Calculated properties

Si vacancy with added 3 H near the interface of SiO2 on the polar faces of 4H-SiC, 0.7 Å deep in 4H-SiC, interface 1, Si-face (0001) 4H-SiC/SiO$_{2}$
functional: HSE06
remark: one site in one model; includes a wider rearrangement of the stack; its rebonding leaves an atom further out short of a bond; a broken-symmetry spin state; not checked against measurements
binding energy (positive if bound) relative to 3 free H atoms (charge -1 before and after): 12.31 eV

rutile titanium dioxide, Ni substituting for Ti ($\mathrm{Ni_{Ti}}$), total magnetization (μB): 0 for q = 0, 1 for q = -1
functional: r2SCAN
remark: the same atoms are lower as another defect; the spin is unsure; depends on the cell's size; the host itself traps this carrier about as well; this method missed its lab check
transition level above valence band (0/-1): 0.30 eV
transition level below conduction band (0/-1): 1.91 eV

α-cristobalite SiO$_{2}$(101) surface with 4.9 single silanols/nm², etch step (*NH)SiF3 + H2O(g) → *NH2 + SiF3(OH)(g) (H2O breaking the last Si-N back bond), supercell cross-section 1.63 nm²
functional: r2SCAN+rVV10
remark: this method missed its lab check on barriers; the reference surface relaxed to a lower form
transition-state energy (relative to the separated reactants): 0.64 eV

amorphous oxide of Ga and Zn in the atomic ratio 1:2, O atom (bonded to 2 Ga and 1 Zn; 3.54 Å from the defect) at interstitial H (charge -1; as a hydroxyl; nearest metals Zn at 2.4 Å, Zn at 2.4 Å, Zn at 2.7 Å, Zn at 2.9 Å and Ga at 3.3 Å)
functional: r2SCAN
remark: not checked against measurements; a learned potential made the glass; metals trap two of the electrons, and in HSE06 such forms are almost never as stable as charge +1; includes a lasting rearrangement of the glass; without the cell's charged background, about 0.2 eV higher per unit of positive charge; with the core hole its sign may differ
initial-state O 1s binding-energy shift (relative to its element's mean in the defect-free film): 0.11 eV
initial-state O 1s binding-energy shift (relative to the same atom without the defect): 0.15 eV

HfZrO4 (space group Pc), W on Hf's site, polar orthorhombic phase, Hf and Zr in alternate (001) planes, charge -2, spin 1, about C1 symmetry, nucleus: W with 6 O at 2.07 to 2.28 Å and 1 Zr at 2.87 Å, part of the defect and with the most spin
functional: HSE06
remark: transition-metal guests' couplings missed their lab check; this charge is never the stable one; much of the isotropic part may be the PAW potential's error; the PAW potential made test molecules' isotropic parts too large; the orbital term is left out, and may be large; the isotropic part lacks core polarization; in a test radical the isotropic part was over 25% off the all-electron value
isotropic ¹⁸³W hyperfine coupling a: -155 MHz

amorphous In-Ga-Zn-O (In:Ga:Zn = 3:1:1), O atom (of a hydroxyl; neighbours In at 2.18 Å (which has 6 O), In at 2.21 Å (6 O), In at 2.44 Å (6 O); H at 0.994 Å; 0.99 Å from the defect) at interstitial H (charge +1; as a hydroxyl; nearest metals Zn at 2.2 Å, In at 2.4 Å, In at 2.6 Å, Ga at 2.6 Å and In at 2.9 Å), broadened by 1 eV, energy scale aligned to the experimental peak of ZnO
functional: LAK with a full core hole on r2SCAN geometries
remark: such values missed their lab check; a learned potential made the glass
onset of the O K-edge absorption (where the cross-section reaches 0.25 Mb): 533.28 eV
centroid of the O K-edge absorption (over 528 to 548 eV): 539.48 eV
peak energy of the O K-edge absorption (1st of 3 peaks): 534.8 eV
peak energy of the O K-edge absorption (2nd of 3 peaks): 539.0 eV
peak energy of the O K-edge absorption (3rd of 3 peaks): 546.2 eV

clean (111) surface of aluminum, surface Al atom (bonded to 9 Al, and to W of the adsorbate; 0.2 Å above the adsorbate-free surface's top heavy atom) beside the adsorbed product of the step W(CO)5* → W(CO)4* + CO* (earlier: W(CO)6 dissociates at its bond to CO), surface coverage 0.91 nm⁻²
functional: PBEsol ΔSCF on r2SCAN+rVV10 geometries
remark: its lab check passed, but had no case like this; the product may have lower forms
core-level Al 2p3/2 binding energy (from the Fermi level, calibrated to one measured line): 72.81 eV
core-level Al 2p3/2 binding-energy shift (relative to the substrate's own line): 0.17 eV

gas-phase conversion of B(CH$_{3}$)(NH$_{2}$)$_{2}$ to B(NH$_{2}$)$_{3}$ via protonolysis by NH$_{3}$ with release of CH$_{4}$
functional: PBE0-D3(BJ)//ωB97X-D3(BJ)
reaction enthalpy at 298 K: -70.7 kJ/mol